Formula & Symmetry & System & Method & Remark & Result \\
\hline
gas-phase dissociative electron attachment e⁻ + Mo(NtBu)2(OH)2 → Mo(NtBu)(OH)2 + NtBu⁻ & - & - & r2SCAN-D4//ωB97X-D3(BJ) & not checked against measurements; a ground state's spin is unsure & minimum energy thermochemically required for the reaction at 0 K 4.46 eV \\
β-Ga$_2$O$_3$ & #12 & As at the Ga position ($\mathrm{As_{Ga}}$), Ga(oct) site, q = +2, N$_{def}$ = 1×10²⁶ m⁻³, 300 K, relaxation-time approx., no scattering by free electrons or holes & HSE06 (partly with r2SCAN force constants) + T-matrix and Boltzmann transport & the same calculation in r2SCAN missed its lab check on dopants that give free carriers; the defect's scattering is probably a little low & phonon frequency at 50% cumulative lattice thermal conductivity 2.2 THz; MFP at the 50% point of the phonon thermal conductivity accumulation function 76 nm \\
CH3C(CH3)OH adsorbed on Mo(110) & - & - & optB88-vdW//rev-vdW-DF2 & the same calculation in rev-vdW-DF2 missed its lab check & E$_{form}$ (ref. CH$_4$(g), H$_2$O(g), H$_2$(g)) 1.55 eV \\
CoSi$_2$ & #225 & Mn at the Co position ($\mathrm{Mn_{Co}}$) & PBEsol & - & μ_Mn of the defect atom (local, > 0 if aligned with the cell moment) 1.17 Bohr magnetons \\
near-interfacial interstitial H in a stack of nitrided SiO$_2$ on the polar faces of 4H-SiC & - & 1.9 Å into the amorphous SiO2 from interface 1, the Si face, (0001), of 4H-SiC against nitrided SiO2, bonded to 1 N at charge +1, bonded to 1 Si at charge -1, Fermi level at the VBM of 4H-SiC, against H2 molecules & r²SCAN & one site in one model; not checked against measurements & formation energy of the defect with charge q = +1 -1.05 eV; formation energy of the defect with charge q = 0 2.12 eV; formation energy of the defect with charge q = -1 2.62 eV \\
bare W(110) & - & bis(tert-butylimido)bis(dimethylamido)molybdenum adsorbed on a full inhibitor layer of 3-hexyne (bound by hexyne → C6H9* + ½ H2; 3.4 per nm²), 1.48 nm² cell & transition-state theory on rev-vdW-DF2//r2SCAN+rVV10 & not checked against measurements; its electronic state is in doubt; with estimated vibrations & lg(k$_{des}$/s⁻¹), molecular desorption, T = 150 °C 12.5 \\
InGaZnO$_4$ & #10 & gallium–oxygen divacancy ($\mathrm{V_{Ga}}$–$\mathrm{V_{O}}$), cation-ordered phase, lowest-total-energy configuration at each defect charge & HSEsol & not checked against measurements & (-1/0) level relative to the valence band maximum 1.06 eV; pressure coefficient of the (0/-1) charge transition level with respect to the valence band edge -2 meV/GPa; pressure coefficient of the energy separation from the (0/-1) level up to the CBM 25 meV/GPa \\
the reaction Ru(tmm)(CO)3* + O* → Ru(tmm)(CO)2* + CO2* on Ru(10-15) & - & tmm: trimethylenemethane & harmonic transition-state theory on r2SCAN+rVV10//rev-vdW-DF2 & the same calculation in rev-vdW-DF2 missed its lab check on barriers; the path may rise further; only an estimate, as no saddle converged & log10(k$_f$/s⁻¹) at 200 °C, per site at unit coverages 0.2; log10(k$_f$/s⁻¹) at 300 °C, per site at unit coverages 2.5; log10(k$_f$/s⁻¹) at 400 °C, per site at unit coverages 4.1; log10 of the backward rate constant in site⁻¹ s⁻¹ at 300 °C and unit coverages 1.6 \\
otherwise uncovered (110) surface of GaAs & - & reaction H* + H* → H2(g) (recombinative desorption) at two top atoms that surface each other across a trough (Ga-H and As-H), periodic surface cell, 1.35 nm² & transition-state theory on rev-vdW-DF2//r2SCAN+rVV10 & r2SCAN+rVV10 missed its lab check on barriers & log10 of k in 1/s for the activated step at a temperature of 400 °C 9.5; log10 of k in 1/s for the activated step at a temperature of 550 °C 10.1; log10 of k in 1/s for the activated step at a temperature of 700 °C 10.6 \\
Co & P63/mmc & cleavage through a sheet of Li on Co sites in the (0001) plane, 4.78 Li per nm² or 1 per 4 primitive cells of the plane, neutral cell, cut between atomic planes 1.98 Å apart & r2SCAN on rescaled PBEsol geometries & not checked against measurements & change in rigid work of separation per Li atom relative to the pure crystal -0.42 eV; ideal cleavage strength (rigid separation, estimated at the opening where the PBEsol stress peaks) 31.0 GPa; peak traction change Δσ$_{max}$/σ$_{max}$,0 relative to the pure crystal (estimated at the PBEsol peak opening) -10.7 % \\
Al3 cluster on Ti(0001) & - & lowest-lying isomer found, unreacted with the support & RPBE & the same calculation in r2SCAN+rVV10 missed its lab check; the slab's magnetism may be an artefact & cluster binding energy per atom vs. separated adatoms on the surface (positive = bound) 0.18 eV; ΔE for detaching one adatom to infinite separation on the surface 0.36 eV; per-atom energy with the bulk metal as zero -0.28 eV; energy released per atom on forming the adsorbed cluster from free gas-phase atoms (positive if exothermic) 3.43 eV \\
a-InGaZnO (In:Ga:Zn = 2:1:2) & - & O atom (neighbours Ga at 1.88 Å (which has 4 O), Zn at 2.07 Å (4 O), In at 2.25 Å (6 O), In at 2.37 Å (5 O); 2.31 Å from the defect) at an O vacancy (charge +2; the missing O was bonded to 2 In and 1 Zn; nearest metals In at 2.1 Å, In at 2.4 Å, Zn at 2.7 Å, Ga at 3.1 Å and Zn at 3.4 Å) & r2SCAN with a full core hole & such values missed their lab check; a learned potential made the glass & E$_{onset}$(with defect) − E$_{onset}$(without defect) for the same atom's O K-edge absorption -0.98 eV; defect-induced shift of the same atom's O K-edge absorption centroid -0.42 eV \\